{"compound": "MoVS4", "space_group": "P-3m1", "system": "-0.5% uniaxial strain along [1-100]", "method": "DFT (LDA)", "net magnetic moment [μB/atom]": 0.00}
{"compound": "ZrFe4Al8", "space_group": "#139", "system": "spin-polarized, FM", "method": "WC", "net magnetic moment [μB/atom]": 0.36}
{"compound": "Ti2NbVO8", "space_group": "Pmmm", "system": "+2% biaxial strain in the (100) plane", "method": "DFT-PBE", "net magnetic moment [μB/atom]": 0.13}
{"compound": "YMnSi", "space_group": "#129", "method": "DFT-PBEsol", "net magnetic moment [μB/atom]": 0.61}
{"compound": "Mn2NiAuSb2", "space_group": "#160", "method": "RPBE", "net magnetic moment [μB/atom]": 1.49}
{"compound": "VPtS2Se2", "space_group": "#164", "system": "-1.6% (0001) biaxial strain", "method": "PBE+D3(BJ)", "net magnetic moment [μB/atom]": 0.18}
{"compound": "NiAs-type CrTe", "space_group": "P63/mmc", "method": "DFT-PBEsol", "net magnetic moment [μB/atom]": 1.91, "measured": "saturation moment per atom = 1.2 μB"}
{"compound": "B2 TiCu", "space_group": "Pm-3m", "system": "started as P4/mmm", "method": "DFT-r2SCAN", "net magnetic moment [μB/atom]": 0.49}
{"compound": "ZrNbTi2O8", "space_group": "#21", "method": "DFT (LDA)", "net magnetic moment [μB/atom]": 0.00}
{"compound": "NiBr2", "system": "2D form", "method": "DFT-HSE06", "net magnetic moment [μB/atom]": 0.67}
{"compound": "H2CoO2", "space_group": "#164", "system": "-1.5% (0001) biaxial strain", "method": "HSEsol", "net magnetic moment [μB/atom]": 0.60}
{"compound": "MgCrPBr", "space_group": "#25", "system": "+4.5% [010]/[001] shear strain", "method": "LDA (VWN)", "net magnetic moment [μB/atom]": 1.00}